H-passivated Si(100)-2×1 with each dimer atom bonded to one H, reaction RuCpEt(CO)2 → Ru(C5H5)(CO)2* + Et* (opening one of the surface's Si-Si bonds; RuCpEt(CO)2 = dicarbonyl(cyclopentadienyl)(ethyl)ruthenium), at a gas pressure of 10 Pa, in a 1.18 nm² simulation cell; transition-state theory on optB88-vdW//r2SCAN+rVV10 (remark: r2SCAN+rVV10 missed its lab check on sticking probabilities; with estimated vibrations); log10 of the rate constant of the reaction from the adsorbed state in s⁻¹ (250 °C) -6.7
non-crystalline Al2O3 with 7.2 surface OH groups per square nanometer, reaction GeH4 → GeH3* + H*, at a gas pressure of 10 Pa, in a 1.11 nm² simulation cell; transition-state theory on ωB97M-V//r2SCAN+rVV10 (remark: r2SCAN+rVV10 missed its lab check on sticking probabilities; includes a surface proton's move; one patch of a glass that a learned potential made; the slab has a lower form; with estimated vibrations); log10 of the rate constant of the reaction from the adsorbed state in s⁻¹ (250 °C) -1.2
amorphous SiO2 with 4.1 OH per nm², reaction O-H* + HfCp2Cl2 → O-Hf(C5H5)2Cl* + HCl (HfCp2Cl2 = dichlorobis(cyclopentadienyl)hafnium) at a full inhibitor layer of acetic acid (bound by AcOH + OH* → C2H3O2* + H2O; 3.4 per nm²), 1.45 nm² cell, gas at 10 Pa; transition-state theory on HSE06-D3(BJ)//r2SCAN+rVV10 (remark: not checked against measurements; a spectator ligand has slipped on or left its metal; an unconfirmed saddle; one patch of a glass that a learned potential made; the slab has a lower form; with estimated vibrations); log10 of the rate constant of the reaction from the adsorbed state in s⁻¹ (250 °C) -16.9
Co (0001), bare, reaction Ru(EtCp)2 → Ru(EtCp)* + EtCp* (Ru(EtCp)2 = bis(ethylcyclopentadienyl)ruthenium) at a full inhibitor layer of bis(dimethylamino)dimethylsilane (bound by SiMe2(NMe2)2 → SiC6H17N2* + ½ H2; 0.7 per nm²), at a gas pressure of 10 Pa, in a 1.47 nm² simulation cell; transition-state theory on optB88-vdW//r2SCAN+rVV10 (remark: not checked against measurements; from a constrained structure, not a true saddle; the inhibitors move aside, over an unknown barrier; with estimated vibrations); log10 of the rate constant of the reaction from the adsorbed state in s⁻¹ (250 °C) 11.4
W (110), bare, reaction [C2H5O]* + HfI4 → I* + [C2H5O]HfI3 at a full inhibitor layer of ethanol (bound by EtOH → C2H5O* + ½ H2; 6.7 per nm²), less one molecule per cell,, at a gas pressure of 10 Pa, in a 1.48 nm² simulation cell; transition-state theory on optB88-vdW//r2SCAN+rVV10 (remark: not checked against measurements; a lower path may exist; from a constrained structure, not a true saddle; the reference layer relaxed to a lower form; the top may be a constrained point on the way into the layer; with estimated vibrations); log10 of the rate constant of the reaction from the adsorbed state in s⁻¹ (250 °C) -7.6
amorphous Si3N4 with 4.3 NH2 and 4.3 NH per nm², reaction N-H* + Ru(tmm)(CO)3 → N-Ru(CO)3(tmm·H)* (Ru(tmm)(CO)3 = tricarbonyl(trimethylenemethane)ruthenium) at a full inhibitor layer of acetic acid (bound by AcOH + NH2* → C2H3O2* + NH3; 4.3 per nm²), 1.16 nm² cell, gas at 10 Pa; transition-state theory on optB88-vdW//r2SCAN+rVV10 (remark: not checked against measurements; its edge-sharing tetrahedra may be unusually reactive; one patch of a glass that a learned potential made; other bonds change too; the slab has a lower form; with estimated vibrations); log10 of the rate constant of the reaction from the adsorbed state in s⁻¹ (250 °C) -12.6
Ru (0001), bare, reaction Ru(dmbd)(CO)3 → Ru(dmbd)(CO)2* + CO* (Ru(dmbd)(CO)3 = tricarbonyl(2,3-dimethylbutadiene)ruthenium) at a full inhibitor layer of bis(dimethylamino)dimethylsilane (bound by SiMe2(NMe2)2 → SiC6H17N2* + ½ H2; 1.9 per nm²), at a gas pressure of 10 Pa, in a 1.57 nm² simulation cell; transition-state theory on optB88-vdW//r2SCAN+rVV10 (remark: not checked against measurements; from a constrained structure, not a true saddle; the inhibitors move aside, over an unknown barrier; the top may be a constrained point on the way into the layer; with estimated vibrations); log10 of the rate constant of the reaction from the adsorbed state in s⁻¹ (250 °C) -0.8
amorphous HfO2 with 6.7 OH per nm², reaction O-H* + HfCp(NMe2)3 → O-Hf(C5H5)(NMe2)2* + HNMe2 (HfCp(NMe2)3 = (cyclopentadienyl)tris(dimethylamido)hafnium) at a full inhibitor layer of pivalic acid (bound by tBuCOOH + OH* → C5H9O2* + H2O; 3.3 per nm²), less one molecule per cell,, 1.19 nm² cell, gas at 10 Pa; transition-state theory on HSE06-D3(BJ)//r2SCAN+rVV10 (remark: not checked against measurements; one patch of a glass that a learned potential made; with estimated vibrations); log10 of the rate constant of the reaction from the adsorbed state in s⁻¹ (250 °C) -13.7
non-crystalline TiO2 with 4.1 surface OH groups per square nanometer, reaction [C5H7O2]* + MoCl5 → Cl* + [C5H7O2]MoCl4* at a full inhibitor layer of acetylacetone (enol) (bound by Hacac + OH* → C5H7O2* + H2O; 2.0 per nm²), at a gas pressure of 10 Pa, in a 1.46 nm² simulation cell; transition-state theory on rev-vdW-DF2//r2SCAN+rVV10 (remark: not checked against measurements; from a constrained structure, not a true saddle; one patch of a glass that a learned potential made; the constraint may raise the top; with estimated vibrations); log10 of the rate constant of the reaction from the adsorbed state in s⁻¹ (400 °C) 10.1